Calculated properties

At the r²SCAN+rVV10 level, SrLaGaS4 (P21/m) shows an electron density of states mass of 0.62 m_e, an effective density of conduction states at 300 K of 1.2e+19 per cm³, a distance to the next conduction band of 1.03 eV, a hole mass of 0.68 m_e, a hole density of states mass of 1.3 m_e and an effective density of valence states at 300 K of 3.9e+19 per cm³. According to r2SCAN meta-GGA, AcScGeO5 (C2/c) has an electron density of states mass of 0.45 m_e, an effective density of conduction states at 300 K of 7.5e+18 per cm³, a distance to the next conduction band of 0.91 eV, a hole mass of 2.2 m_e, a hole density of states mass of 4.9 m_e and an effective density of valence states at 300 K of 2.7e+20 per cm³.